1. Al<sub>8</sub>C<sub>4</sub>S<sub>3</sub>O [R3m]: r2SCAN (remark: doubtful: it includes the strain energy of another functional's geometry) enthalpy of formation -0.79 eV/atom